Relaxed structures from a DFT study of C on Al's site next to Cl on O's site in Al2O3 (R-3c)

They can include metastable forms and reference structures, such as a clean host or a free molecule. Learned potentials proposed many of the starting structures, and made any amorphous part.

A periodic cell (Al75CClO113, charge +1, net moment 1 μB), relaxed in DD-r2SCAN (32.2% exact exchange):
190
Lattice="4.7188 10.8976 -4.2966 7.0782 -9.5354 -4.2966 -11.797 -1.3622 -4.2966" pbc="T T T"
O -0.729 -1.443 -11.84
O 1.621 0.098 -11.816
O -0.917 1.372 -11.826
Al -0.006 0.035 -10.985
Al -0.067 -2.625 -10.555
Al -2.359 1.378 -10.517
Al 2.356 1.35 -10.477
O -3.821 -4.086 -9.677
O 3.007 -2.882 -9.681
O -1.71 -2.745 -9.713
O 5.428 -1.27 -9.658
O -4.015 -1.241 -9.669
O 0.707 -1.234 -9.674
O -1.447 0.029 -9.674
O 3.262 -0.027 -9.654
O 5.429 1.237 -9.659
O -3.992 1.253 -9.682
O 0.72 1.255 -9.664
O -1.617 2.846 -9.681
O -3.794 4.088 -9.682
O 0.911 4.099 -9.665
O -1.631 5.347 -9.677
O -1.51 -5.127 -9.567
O 3.052 2.801 -9.602
O 0.595 -4.008 -9.514
C -0.368 -4.71 -8.889
Al -4.717 2.725 -8.892
Al -4.744 -5.462 -8.83
Al 2.341 -1.383 -8.83
Al 7.071 -1.358 -8.837
Al -2.373 -1.305 -8.841
Al 0.015 2.729 -8.829
Al 4.712 2.714 -8.818
Al -2.355 6.814 -8.833
Al -4.712 -8.172 -8.352
Al -2.53 -4.01 -8.352
Al -4.726 -0.001 -8.366
Al 0.007 0.004 -8.361
Al 9.425 0.022 -8.38
Al -2.315 4.09 -8.394
Al -4.728 8.168 -8.351
Al 2.347 -4.145 -8.282
Al 4.702 -0.006 -8.346
Al 2.369 4.088 -8.345
O -0.773 -4.146 -7.679
O -3.205 2.712 -7.563
O -0.946 -9.592 -7.487
O -3.094 -8.297 -7.503
O -5.44 -6.695 -7.53
O -3.285 -5.433 -7.523
O -5.447 -4.186 -7.522
O 4.014 -4.2 -7.521
O -3.126 -2.573 -7.51
O 1.625 -2.622 -7.522
O 6.36 -2.613 -7.513
O -5.649 -1.351 -7.513
O -0.921 -1.358 -7.528
O 3.797 -1.383 -7.524
O 8.503 -1.335 -7.539
O -3.08 -0.098 -7.529
O 1.634 -0.119 -7.517
O 6.342 -0.11 -7.519
O -5.418 1.485 -7.541
O -0.7 1.473 -7.521
O 3.995 1.462 -7.502
O 8.714 1.476 -7.525
O 1.445 2.732 -7.501
O 6.163 2.719 -7.504
O -5.398 4.008 -7.547
O -0.708 3.983 -7.518
O 3.995 3.975 -7.503
O 8.719 3.974 -7.515
O -7.813 5.579 -7.523
O -3.042 5.552 -7.539
O 1.639 5.561 -7.513
O -5.65 6.793 -7.489
O -0.909 6.817 -7.513
O -3.096 8.039 -7.504
O 1.539 -5.419 -7.359
O -0.767 -6.808 -7.35
Al -4.641 5.459 -6.754
Al -7.077 -6.804 -6.703
Al 2.386 -6.819 -6.654
Al -4.752 -2.708 -6.663
Al 0.017 -2.683 -6.658
Al 4.719 -2.731 -6.682
Al 9.42 -2.646 -6.717
Al -7.08 1.281 -6.734
Al -2.3 1.334 -6.688
Al 2.356 1.358 -6.685
Al 7.077 1.364 -6.69
Al 4.716 5.45 -6.69
Al 0.005 5.457 -6.678
Al -2.363 9.505 -6.662
Al -2.379 -6.816 -6.649
Al 0.039 -5.549 -6.274
Al -4.507 2.73 -6.327
Al 2.349 -9.538 -6.205
Al -4.72 -5.437 -6.207
Al 4.723 -5.45 -6.199
Al -7.095 -1.374 -6.195
Al -2.376 -1.359 -6.206
Al 2.368 -1.364 -6.207
Al 7.051 -1.344 -6.216
Al -9.421 2.682 -6.22
Al 0.015 2.737 -6.202
Al 4.715 2.72 -6.206
Al -2.359 6.801 -6.198
Al 2.36 6.814 -6.213
Al 7.08 6.811 -6.223
O 3.095 -8.074 -5.37
O 5.651 -6.803 -5.373
O -1.629 -5.543 -5.378
O 7.838 -5.544 -5.362
O -8.724 -3.983 -5.359
O -4.001 -3.966 -5.372
O 0.684 -3.981 -5.397
O 5.441 -3.974 -5.372
O -6.174 -2.721 -5.365
O -1.453 -2.737 -5.412
O 3.266 -2.735 -5.376
O -8.725 -1.479 -5.363
O -4.009 -1.46 -5.367
O 0.725 -1.473 -5.372
O 5.43 -1.473 -5.371
O -6.374 0.117 -5.372
O -1.625 0.104 -5.379
O 3.077 0.105 -5.372
O -3.773 1.36 -5.391
O 0.913 1.362 -5.366
O 5.624 1.365 -5.36
O -1.628 2.621 -5.376
O 3.084 2.611 -5.361
O -3.989 4.235 -5.401
O 5.436 4.201 -5.368
O -1.44 5.453 -5.366
O 3.275 5.455 -5.358
O 0.731 6.701 -5.357
O 5.442 6.703 -5.372
O 3.075 8.289 -5.377
O 0.905 9.535 -5.382
O 0.936 -6.841 -5.328
O 3.123 -5.575 -5.323
O -8.534 1.356 -5.347
Cl -6.341 2.844 -5.285
O 0.733 4.208 -5.349
Al 2.342 -4.103 -4.556
Al 4.707 8.172 -4.562
Al 4.724 -8.166 -4.541
Al -2.357 -4.095 -4.543
Al -9.461 -0.015 -4.523
Al -4.735 0.015 -4.534
Al 0.001 -0.005 -4.533
Al 4.711 -0.006 -4.535
Al -2.343 4.096 -4.524
Al 2.372 4.085 -4.54
Al -0.003 -2.738 -4.06
Al 4.705 -2.726 -4.057
Al -2.355 1.362 -4.06
Al 2.343 1.354 -4.07
Al 4.726 5.459 -4.062
Al 2.358 -6.818 -4.049
Al -4.716 -2.719 -4.05
Al 0.018 5.454 -4.043
Al -7.161 1.329 -3.896
O 1.633 -5.337 -3.22
O -0.918 -4.084 -3.22
O 3.802 -4.08 -3.22
O -3.079 -2.833 -3.23
O 1.631 -2.84 -3.231
O -5.455 -1.259 -3.218
O -0.727 -1.259 -3.235
O 3.988 -1.258 -3.217
O -3.278 0.002 -3.235
O 1.44 -0.005 -3.221
O -5.448 1.233 -3.198
O -0.72 1.25 -3.227
O 3.973 1.229 -3.231
O -3.067 2.835 -3.228
O 1.642 2.837 -3.22
O -0.896 4.092 -3.216
O 3.812 4.082 -3.206
O 1.675 5.352 -3.163
Al -2.366 -1.358 -2.402
Al 2.351 -1.37 -2.388
Al 0 2.72 -2.387
Al -0.004 -0.002 -1.915
O 0.91 -1.369 -1.075
O -1.64 -0.106 -1.087
O 0.719 1.473 -1.078

A periodic cell (Al75CClO113), relaxed in DD-r2SCAN (32.2% exact exchange):
190
Lattice="4.7188 10.8976 -4.2966 7.0782 -9.5354 -4.2966 -11.797 -1.3622 -4.2966" pbc="T T T"
O -0.711 -1.47 -11.815
O 1.657 0.118 -11.821
O -0.904 1.366 -11.812
Al 0.008 0.007 -10.974
Al -0.01 -2.732 -10.499
Al -2.364 1.356 -10.505
Al 2.368 1.376 -10.465
O -1.647 -5.335 -9.664
O -3.813 -4.076 -9.659
O 0.901 -4.098 -9.663
O -1.636 -2.835 -9.669
O 0.727 -1.255 -9.678
O 5.452 -1.25 -9.698
O -3.955 -1.242 -9.723
O -1.436 0.002 -9.669
O 3.27 -0.006 -9.698
O -3.993 1.257 -9.671
O 0.724 1.256 -9.668
O 5.431 1.263 -9.686
O -1.639 2.823 -9.662
O 3.065 2.863 -9.656
O -3.816 4.065 -9.666
O 0.894 4.107 -9.661
O -1.657 5.321 -9.655
O 3.064 -2.879 -9.631
Al -4.726 -5.434 -8.823
Al -0.009 -5.426 -8.832
Al -2.357 -1.358 -8.843
Al 2.361 -1.364 -8.831
Al 7.076 -1.361 -8.829
Al -4.74 2.713 -8.836
Al 0.001 2.725 -8.829
Al 4.714 2.727 -8.83
Al -2.446 6.669 -8.744
Al -2.36 -4.082 -8.357
Al -4.717 -0.01 -8.4
Al 0.002 -0.002 -8.354
Al 4.716 0.001 -8.421
Al -4.731 -8.158 -8.346
Al 2.357 -4.09 -8.332
Al 9.441 0.001 -8.333
Al -2.369 4.02 -8.347
Al 2.352 4.091 -8.344
Al -4.788 8.098 -8.295
O -5.528 -1.397 -7.658
O 3.803 -1.363 -7.552
O 6.354 -0.109 -7.551
O 3.994 1.475 -7.551
O -0.942 -9.411 -7.48
O -3.106 -8.257 -7.504
O -5.451 -6.69 -7.511
O -0.751 -6.65 -7.5
O 1.44 -5.458 -7.515
O -3.289 -5.427 -7.507
O -5.463 -4.182 -7.488
O -0.722 -4.184 -7.519
O 4.002 -4.209 -7.518
O -3.061 -2.616 -7.519
O 1.628 -2.615 -7.52
O 6.35 -2.615 -7.531
O -0.907 -1.361 -7.519
O 8.523 -1.366 -7.525
O -3.076 -0.117 -7.519
O 1.632 -0.111 -7.533
O -5.463 1.48 -7.536
O -0.726 1.467 -7.516
O 8.722 1.481 -7.524
O -3.287 2.689 -7.505
O 1.434 2.721 -7.528
O 6.165 2.728 -7.53
O -5.463 3.96 -7.513
O -0.732 3.964 -7.515
O 3.993 3.983 -7.534
O 8.722 3.974 -7.52
O -3.095 5.465 -7.487
O -7.822 5.563 -7.524
O 1.618 5.569 -7.528
O -5.668 6.76 -7.497
O -0.943 6.797 -7.51
O -3.211 7.896 -7.402
Al -7.189 1.411 -6.868
Al -2.365 9.516 -6.887
Al -4.724 -2.667 -6.77
Al -7.09 -6.815 -6.683
Al -2.392 -6.786 -6.659
Al 2.372 -6.81 -6.671
Al 0.01 -2.718 -6.68
Al 4.716 -2.708 -6.687
Al 9.42 -2.715 -6.685
Al -2.355 1.342 -6.678
Al 2.373 1.351 -6.695
Al 7.063 1.356 -6.695
Al -4.733 5.405 -6.652
Al -0.013 5.439 -6.676
Al 4.708 5.437 -6.694
Al -4.75 -5.429 -6.202
Al -0.006 -5.436 -6.197
Al 4.729 -5.446 -6.201
Al -2.344 -1.373 -6.219
Al 2.379 -1.355 -6.204
Al 7.054 -1.348 -6.203
Al -9.466 2.746 -6.213
Al -4.734 2.691 -6.203
Al 0.005 2.716 -6.211
Al 4.711 2.701 -6.209
Al 2.357 6.811 -6.208
Al 7.065 6.79 -6.22
Al 2.356 -9.544 -6.123
Al -2.377 6.797 -6.14
Cl -6.314 -0.132 -5.525
O 3.093 -8.064 -5.359
O 0.911 -6.812 -5.381
O 5.648 -6.82 -5.368
O 3.086 -5.571 -5.371
O 7.796 -5.551 -5.36
O -1.656 -5.538 -5.371
O 0.722 -3.98 -5.368
O 5.448 -3.985 -5.366
O -4.075 -3.937 -5.355
O 3.262 -2.763 -5.421
O -1.443 -2.725 -5.367
O 0.733 -1.479 -5.364
O 5.431 -1.485 -5.397
O -1.625 0.1 -5.358
O 3.073 0.119 -5.399
O -8.529 1.375 -5.385
O 0.902 1.355 -5.367
O 5.643 1.361 -5.397
O -6.376 2.589 -5.361
O -1.628 2.612 -5.362
O 3.046 2.652 -5.433
O -4.014 4.161 -5.354
O 0.708 4.202 -5.38
O 5.422 4.195 -5.375
O -1.453 5.437 -5.358
O 3.259 5.459 -5.387
O 0.716 6.703 -5.381
O 5.43 6.698 -5.373
O 3.096 8.283 -5.37
O -8.742 -4.029 -5.344
O -3.98 -1.511 -5.345
O -3.781 1.345 -5.349
O 0.948 9.54 -5.347
O -6.439 -2.689 -5.223
O -8.508 -1.571 -5.235
C -7.222 -1.681 -4.728
Al 2.34 4.098 -4.56
Al 4.735 -8.18 -4.529
Al -2.364 -4.077 -4.535
Al 2.366 -4.09 -4.541
Al 0.022 -0.019 -4.525
Al -9.438 0.063 -4.478
Al -2.37 4.082 -4.524
Al 4.712 8.169 -4.535
Al -4.473 -0.024 -4.382
Al 4.71 -0.003 -4.369
Al 2.363 -6.815 -4.053
Al 0.015 -2.734 -4.053
Al 4.709 -2.722 -4.085
Al 2.349 1.365 -4.097
Al -0.012 5.451 -4.053
Al 4.711 5.477 -4.081
Al -4.681 -2.762 -4.006
Al -2.28 1.398 -4.046
Al -7.091 1.477 -3.993
O 3.944 1.364 -3.372
O 3.954 -1.324 -3.334
O 3.762 4.156 -3.253
O 1.63 -5.35 -3.224
O -0.914 -4.091 -3.227
O 3.799 -4.106 -3.231
O 1.639 -2.852 -3.217
O -3.054 -2.833 -3.207
O -5.296 -1.258 -3.157
O -0.688 -1.258 -3.206
O -3.164 0.032 -3.17
O 1.491 -0.005 -3.181
O -5.414 1.243 -3.219
O -0.675 1.25 -3.211
O -3.066 2.829 -3.211
O 1.629 2.857 -3.235
O -0.911 4.081 -3.217
O 1.613 5.353 -3.221
Al 2.469 -1.392 -2.428
Al 0.017 2.731 -2.382
Al -2.309 -1.362 -2.348
Al 0.054 -0.005 -1.901
O -1.591 -0.113 -1.056
O 0.766 1.471 -1.064
O 0.973 -1.349 -1.047

A periodic cell (Al75CClO113, charge +1, net moment 1 μB), relaxed in r2SCAN:
190
Lattice="4.7594 10.9914 -4.332 7.1392 -9.6175 -4.332 -11.8986 -1.3739 -4.332" pbc="T T T"
O -0.734 -1.455 -11.938
O 1.635 0.1 -11.913
O -0.925 1.384 -11.923
Al -0.006 0.036 -11.077
Al -0.069 -2.646 -10.64
Al -2.38 1.39 -10.601
Al 2.376 1.362 -10.561
O -3.854 -4.12 -9.756
O 3.033 -2.908 -9.76
O -1.725 -2.767 -9.795
O 0.713 -1.245 -9.753
O -1.46 0.03 -9.754
O -4.027 1.265 -9.761
O -1.631 2.87 -9.76
O -3.827 4.123 -9.761
O -1.645 5.393 -9.756
O -4.05 -1.251 -9.748
O 5.475 -1.28 -9.738
O 3.29 -0.028 -9.734
O 5.476 1.247 -9.739
O 0.727 1.265 -9.743
O 3.078 2.824 -9.679
O 0.919 4.133 -9.745
O -1.527 -5.173 -9.646
O 0.599 -4.041 -9.592
C -0.366 -4.758 -8.964
Al -4.758 2.749 -8.967
Al -4.785 -5.509 -8.905
Al 2.361 -1.396 -8.905
Al 7.132 -1.37 -8.912
Al -2.393 -1.316 -8.916
Al 4.753 2.737 -8.893
Al 0.015 2.752 -8.903
Al -2.375 6.873 -8.908
Al -2.335 4.124 -8.461
Al -4.752 -8.242 -8.419
Al -2.552 -4.046 -8.419
Al -4.766 -0.001 -8.433
Al 0.007 0.004 -8.428
Al 4.742 -0.006 -8.412
Al 9.506 0.022 -8.448
Al 2.389 4.122 -8.411
Al -4.768 8.238 -8.418
Al 2.368 -4.182 -8.346
O -0.782 -4.183 -7.736
O -3.121 -8.369 -7.564
O -5.487 -6.752 -7.592
O -3.315 -5.48 -7.585
O -5.495 -4.222 -7.584
O 4.049 -4.237 -7.582
O -3.153 -2.596 -7.572
O 1.639 -2.645 -7.585
O 6.415 -2.635 -7.575
O -5.698 -1.363 -7.575
O -0.929 -1.37 -7.59
O 3.83 -1.395 -7.586
O 8.576 -1.347 -7.602
O -3.107 -0.1 -7.591
O 1.648 -0.12 -7.579
O 6.396 -0.111 -7.58
O -5.465 1.498 -7.603
O -0.706 1.486 -7.583
O 4.03 1.475 -7.564
O 8.789 1.488 -7.587
O -3.234 2.737 -7.623
O 6.216 2.742 -7.566
O 1.457 2.755 -7.562
O -5.446 4.043 -7.608
O -0.714 4.017 -7.579
O 4.029 4.009 -7.565
O 8.794 4.008 -7.577
O -7.881 5.627 -7.586
O -3.068 5.601 -7.602
O 1.654 5.609 -7.575
O -0.916 6.876 -7.575
O -3.122 8.109 -7.566
O -0.953 -9.674 -7.548
O -5.699 6.852 -7.55
O -0.773 -6.867 -7.408
O 1.553 -5.467 -7.419
Al -7.138 -6.863 -6.76
Al 9.501 -2.668 -6.775
Al -7.14 1.293 -6.79
Al -4.679 5.507 -6.813
Al -2.399 -6.874 -6.706
Al 2.408 -6.878 -6.71
Al 4.76 -2.754 -6.738
Al -4.793 -2.732 -6.72
Al 0.018 -2.706 -6.714
Al -2.321 1.345 -6.745
Al 2.377 1.369 -6.743
Al 7.138 1.376 -6.747
Al 0.005 5.504 -6.736
Al 4.757 5.496 -6.747
Al -2.383 9.587 -6.719
Al -4.548 2.754 -6.377
Al 2.369 -9.62 -6.254
Al 0.04 -5.597 -6.326
Al -4.761 -5.483 -6.256
Al -2.396 -1.371 -6.256
Al 2.389 -1.376 -6.256
Al 7.111 -1.355 -6.265
Al -9.504 2.703 -6.271
Al 4.756 2.743 -6.255
Al 0.015 2.761 -6.251
Al 2.38 6.873 -6.262
Al 7.141 6.87 -6.272
Al 4.764 -5.497 -6.247
Al -7.156 -1.386 -6.244
Al -2.378 6.86 -6.247
O -1.465 -2.761 -5.457
O 3.122 -8.143 -5.415
O 0.944 -6.9 -5.372
O 5.7 -6.862 -5.417
O -1.643 -5.591 -5.423
O 3.151 -5.623 -5.365
O 7.905 -5.591 -5.406
O -8.799 -4.017 -5.403
O -4.036 -4 -5.416
O 0.691 -4.015 -5.442
O 5.487 -4.008 -5.416
O 3.294 -2.758 -5.42
O -6.227 -2.745 -5.409
O -8.8 -1.492 -5.407
O -4.043 -1.473 -5.412
O 0.732 -1.485 -5.417
O 5.477 -1.485 -5.415
O -6.429 0.118 -5.417
O -1.639 0.105 -5.424
O 3.104 0.106 -5.416
O -8.607 1.368 -5.391
O -3.806 1.372 -5.434
O 0.921 1.374 -5.41
O 5.673 1.377 -5.404
O -1.642 2.644 -5.42
O 3.11 2.634 -5.405
O 0.739 4.245 -5.393
O 5.482 4.238 -5.412
O -4.024 4.271 -5.444
O -1.453 5.5 -5.411
O 3.303 5.502 -5.403
O 0.737 6.758 -5.402
O 5.488 6.761 -5.416
O 3.101 8.361 -5.422
O 0.913 9.618 -5.426
Cl -6.397 2.867 -5.329
Al 4.765 -8.237 -4.581
Al -2.377 -4.131 -4.583
Al 2.362 -4.138 -4.596
Al -9.542 -0.015 -4.562
Al -4.777 0.015 -4.574
Al 0.001 -0.006 -4.572
Al 4.752 -0.005 -4.574
Al -2.363 4.132 -4.563
Al 2.393 4.12 -4.58
Al 4.748 8.243 -4.603
Al 2.378 -6.876 -4.08
Al -0.003 -2.762 -4.092
Al -4.756 -2.742 -4.081
Al 4.746 -2.749 -4.088
Al -2.375 1.374 -4.092
Al 2.363 1.365 -4.102
Al 0.018 5.501 -4.074
Al 4.767 5.507 -4.093
Al -7.223 1.344 -3.926
O -3.105 -2.858 -3.257
O 1.645 -2.864 -3.257
O -0.733 -1.269 -3.262
O -3.306 0.002 -3.262
O 4.008 1.24 -3.257
O -0.726 1.26 -3.254
O -3.093 2.86 -3.254
O 1.647 -5.383 -3.247
O -0.926 -4.119 -3.246
O 3.835 -4.115 -3.246
O -5.502 -1.269 -3.245
O 4.022 -1.268 -3.244
O 1.453 -0.005 -3.248
O -5.495 1.244 -3.225
O 1.656 2.861 -3.246
O -0.904 4.127 -3.242
O 3.845 4.117 -3.232
O 1.689 5.398 -3.19
Al -2.386 -1.369 -2.425
Al 2.372 -1.381 -2.41
Al 0 2.743 -2.409
Al -0.004 -0.002 -1.929
O 0.918 -1.381 -1.084
O -1.655 -0.107 -1.096
O 0.726 1.485 -1.087

A periodic cell (Al75CClO113), relaxed in r2SCAN:
190
Lattice="4.7594 10.9914 -4.332 7.1392 -9.6175 -4.332 -11.8986 -1.3739 -4.332" pbc="T T T"
O -0.718 -1.483 -11.912
O 1.67 0.119 -11.918
O -0.912 1.379 -11.909
Al 0.007 0.007 -11.066
Al -0.01 -2.755 -10.583
Al -2.384 1.368 -10.589
Al 2.388 1.388 -10.549
O -3.989 -1.253 -9.804
O 0.733 -1.265 -9.758
O 5.498 -1.26 -9.777
O 3.298 -0.005 -9.777
O -4.027 1.267 -9.751
O 5.478 1.274 -9.765
O -1.661 -5.38 -9.744
O -3.845 -4.111 -9.739
O 0.91 -4.132 -9.742
O -1.65 -2.86 -9.749
O 3.092 -2.903 -9.711
O -1.448 0.002 -9.749
O 0.73 1.267 -9.747
O -1.653 2.848 -9.741
O 3.091 2.887 -9.735
O -3.849 4.1 -9.747
O 0.902 4.143 -9.741
O -1.671 5.366 -9.735
Al -4.766 -5.482 -8.898
Al -0.009 -5.472 -8.907
Al -2.377 -1.37 -8.919
Al 2.381 -1.375 -8.906
Al 7.137 -1.373 -8.903
Al -4.781 2.737 -8.911
Al 0.001 2.749 -8.904
Al 4.754 2.751 -8.905
Al -2.47 6.721 -8.819
Al -4.757 -0.009 -8.467
Al 4.756 0.002 -8.488
Al -4.771 -8.228 -8.413
Al -2.379 -4.117 -8.425
Al 2.378 -4.125 -8.398
Al 0.003 -0.001 -8.42
Al 9.522 0.001 -8.4
Al -2.389 4.052 -8.413
Al 2.372 4.126 -8.411
Al -4.835 8.167 -8.362
O -5.577 -1.408 -7.72
O -3.133 -8.328 -7.566
O -5.498 -6.747 -7.573
O -0.756 -6.708 -7.561
O -3.317 -5.473 -7.569
O 1.454 -5.504 -7.576
O -0.728 -4.22 -7.582
O 4.037 -4.245 -7.58
O -3.085 -2.638 -7.582
O 1.643 -2.636 -7.583
O 6.405 -2.638 -7.593
O -0.914 -1.373 -7.581
O 3.835 -1.374 -7.614
O 8.596 -1.378 -7.587
O -3.103 -0.118 -7.581
O 1.646 -0.111 -7.594
O 6.409 -0.11 -7.613
O -5.509 1.494 -7.601
O -0.732 1.48 -7.577
O 4.029 1.488 -7.612
O 8.797 1.494 -7.586
O -3.315 2.713 -7.567
O 1.446 2.744 -7.59
O 6.218 2.752 -7.592
O -5.509 3.995 -7.576
O -0.738 3.999 -7.577
O 4.027 4.017 -7.597
O 8.797 4.008 -7.582
O -7.89 5.61 -7.586
O 1.632 5.617 -7.591
O -5.718 6.818 -7.558
O -0.953 6.856 -7.573
O -0.95 -9.491 -7.54
O -5.51 -4.216 -7.549
O -3.122 5.512 -7.549
O -3.243 7.963 -7.462
Al -7.25 1.419 -6.927
Al -2.385 9.601 -6.945
Al -4.761 -2.687 -6.831
Al 2.394 1.363 -6.751
Al 7.124 1.367 -6.752
Al 4.748 5.484 -6.751
Al -7.152 -6.873 -6.741
Al 2.393 -6.868 -6.728
Al -2.412 -6.844 -6.716
Al 0.011 -2.742 -6.737
Al 4.757 -2.731 -6.744
Al 9.501 -2.739 -6.743
Al -2.376 1.354 -6.735
Al -4.774 5.451 -6.709
Al -0.013 5.486 -6.733
Al -4.791 -5.475 -6.252
Al 4.771 -5.492 -6.25
Al -2.363 -1.385 -6.268
Al 2.4 -1.367 -6.253
Al 7.115 -1.36 -6.252
Al -4.775 2.714 -6.251
Al 0.005 2.739 -6.259
Al 4.752 2.724 -6.258
Al -9.547 2.769 -6.263
Al 7.124 6.847 -6.269
Al 2.377 6.87 -6.258
Al 2.375 -9.625 -6.172
Al -0.005 -5.483 -6.246
Al -2.396 6.856 -6.187
Cl -6.362 -0.119 -5.571
O 3.29 -2.787 -5.467
O 3.072 2.675 -5.478
O 3.12 -8.134 -5.403
O 0.919 -6.87 -5.425
O 5.698 -6.878 -5.412
O -1.67 -5.586 -5.415
O 3.113 -5.619 -5.415
O 7.863 -5.599 -5.404
O -8.819 -4.066 -5.388
O -4.111 -3.97 -5.399
O 0.729 -4.014 -5.412
O 5.495 -4.019 -5.409
O -1.456 -2.749 -5.412
O -4.016 -1.525 -5.39
O 0.739 -1.492 -5.408
O 5.478 -1.498 -5.441
O -1.639 0.101 -5.403
O 3.099 0.12 -5.442
O -8.602 1.388 -5.429
O -3.812 1.359 -5.393
O 0.91 1.366 -5.41
O 5.692 1.372 -5.44
O -6.43 2.616 -5.404
O -1.641 2.635 -5.405
O -4.048 4.198 -5.399
O 0.714 4.239 -5.424
O 5.469 4.232 -5.42
O -1.466 5.484 -5.403
O 3.287 5.506 -5.431
O 0.722 6.761 -5.425
O 5.476 6.755 -5.418
O 3.122 8.354 -5.415
O 0.956 9.623 -5.391
O -6.502 -2.717 -5.267
O -8.588 -1.588 -5.279
C -7.291 -1.709 -4.751
Al 4.777 -8.25 -4.568
Al -2.383 -4.112 -4.575
Al 2.387 -4.125 -4.582
Al 0.022 -0.019 -4.564
Al -2.391 4.118 -4.564
Al 2.36 4.132 -4.6
Al 4.751 8.237 -4.574
Al -9.519 0.065 -4.515
Al -4.513 -0.023 -4.422
Al 4.751 -0.003 -4.404
Al 2.384 -6.873 -4.085
Al 0.015 -2.758 -4.084
Al 4.75 -2.746 -4.116
Al -2.3 1.411 -4.077
Al 2.369 1.376 -4.128
Al -0.012 5.498 -4.085
Al 4.751 5.523 -4.113
Al -4.72 -2.785 -4.037
Al -7.149 1.489 -4.026
O 3.989 -1.336 -3.363
O 3.978 1.372 -3.4
O 1.644 -5.396 -3.251
O -0.922 -4.126 -3.254
O 3.832 -4.141 -3.258
O 1.643 2.881 -3.262
O 3.795 4.19 -3.28
O -3.081 -2.858 -3.233
O 1.654 -2.877 -3.244
O -5.342 -1.268 -3.183
O -0.694 -1.269 -3.233
O -3.192 0.032 -3.198
O 1.504 -0.006 -3.205
O -5.46 1.255 -3.244
O -0.681 1.261 -3.238
O -3.092 2.854 -3.238
O -0.919 4.116 -3.243
O 1.628 5.398 -3.247
Al 2.493 -1.406 -2.451
Al -2.328 -1.373 -2.369
Al 0.018 2.754 -2.404
Al 0.055 -0.005 -1.914
O 0.978 -1.363 -1.054
O -1.606 -0.114 -1.066
O 0.773 1.484 -1.073
